First-principles data

HSE run on Be₂CdS₄Zn [P3m1] (remark: doubtful: it includes the strain energy of another functional's geometry) finished: formation enthalpy = -0.92 eV/atom
r2SCAN-L run on SrCaBr2 [R-3m] finished: formation enthalpy = -1.58 eV/atom